LiCa2P (P63/mmc) by PBE -> computed band gap 0.0 eV
monoclinic NiRuSe4 (P21/c) by r²SCAN linear response -> mean-field Néel temperature by linear response 184 K
orthorhombic AgCoF4 (Cmcm) by r²SCAN+U -> formation energy -1.8 eV per atom
triclinic HO7Sb2V (P-1) by r²SCAN+U -> bulk modulus 134 GPa